Calculated properties

Compound & Space group & Case & Functional & Remark & Result \\
\hline
Na6S5O & P31m & - & DFT (PBEsol) & - & maximum zone-centre vibrational frequency of the computational cell 675.0 cm-1 \\
ordered LiTa$_{0.5}$Nb$_{0.5}$O$_{3}$ & R3 & - & r2SCAN meta-GGA & - & maximum zone-centre vibrational frequency of the computational cell 902.4 cm-1; alloy formation enthalpy from the R3c parent compounds LiNbO$_{3}$ and LiTaO$_{3}$ 1.972 meV atom⁻¹ \\
ordered Hf$_{0.125}$Zr$_{0.125}$Ti$_{0.75}$Si & Cmmm & - & PET-OMat-S (machine-learned potential) & - & maximum zone-centre vibrational frequency of the computational cell 370.2 cm-1 \\
Al1 Se1 & C2/m & - & PET-OMat-S+D3(BJ) (machine-learned potential) & - & maximum zone-centre vibrational frequency of the computational cell 458.7 cm-1 \\
Ag2S & Pn-3m & - & r2SCAN+D3(BJ)-ATM & - & maximum zone-centre vibrational frequency of the computational cell 378.3 cm-1 \\
C3 Ge1 Si6 Sn2 & Cm & - & r2SCAN meta-GGA & - & maximum zone-centre vibrational frequency of the computational cell 726.2 cm-1; alloy formation enthalpy from the R3m parent compounds Si$_{2}$CSn and Si$_{2}$CGe -4.223 meV atom⁻¹ \\
Au3 Na1 & Fm$\bar{3}$m & - & DFT (PBEsol) & - & maximum zone-centre vibrational frequency of the computational cell 230.8 cm-1 \\
Cd2 P2 Sr1 & C2/m & - & r2SCAN meta-GGA & - & maximum zone-centre vibrational frequency of the computational cell 288.1 cm-1 \\
ordered Al$_{0.25}$Ga$_{0.75}$N & - & two-dimensional crystal & DFT (PBE) & - & maximum zone-centre vibrational frequency of the computational cell 837.9 cm-1 \\
ordered InGa$_{0.5}$Al$_{0.5}$O$_{3}$ & Cm & - & SevenNet-0 (machine-learned potential) & - & maximum zone-centre vibrational frequency of the computational cell 720.1 cm-1 \\
B2 P1 Sb1 & P$\bar{4}$m2 & - & PET-OMat-S+D3(BJ) (machine-learned potential) & - & maximum zone-centre vibrational frequency of the computational cell 746.2 cm-1; alloy formation enthalpy from the F$\bar{4}$3m parent compounds BP and BSb 137.8 meV atom⁻¹ \\
Ag1 Bi1 O2 & R$\bar{3}$m & - & SevenNet-0 (machine-learned potential) & - & maximum zone-centre vibrational frequency of the computational cell 463.9 cm-1 \\
Co1 Ir1 Ni2 Si8 & C2/m & - & GFN1-xTB (tight binding) & doubtful: it relaxed to a cell whose proportions differ from the given one's by over 8% & maximum zone-centre vibrational frequency of the computational cell 387.7 cm-1 \\
Cl3 Cs2 Hg1 I3 Pd1 & Fmm2 & - & SevenNet-0 (machine-learned potential) & - & maximum zone-centre vibrational frequency of the computational cell 292.7 cm-1 \\
InGa3N4 & P-43m & - & DFT (PBEsol) & - & maximum zone-centre vibrational frequency of the computational cell 650.2 cm-1; alloy formation enthalpy from the F$\bar{4}$3m parent compounds InN and GaN 41.71 meV atom⁻¹ \\
TiSi2O6 & C2 & - & DFT-LDA & - & maximum zone-centre vibrational frequency of the computational cell 1073 cm-1; alloy formation enthalpy from the P3121 parent compounds SiO$_{2}$ and TiO$_{2}$ -1.054 meV atom⁻¹ \\